We ran r2SCAN+rVV10 with HSE06 band edges on Se on Si's site in SiSe2 in I4/mcm (remark: further charges may be stable) and found that its ZPL (h⁺ capture at q = -1) is 1.64 eV, its E_rel (h⁺ capture at q = -1) is 0.82 eV, its mean phonon energy of the q → q + 1 hole-capture transition with q = -1 is 14 meV, its S (Huang–Rhys, lower bound) for h⁺ capture at q = -1 is 60.5, its classical barrier for nonradiative hole capture in charge state -1 is 0.20 eV and its vertical emission energy for radiative hole capture by the -1 state is 0.82 eV. We ran r2SCAN meta-GGA on Hf₄ScN₅(101̄1) in R3̄m (outermost layer half a layer of Sc, subsurface N) and found that its half the trace of the surface stress tensor (tensile positive) is 0.4 N/m.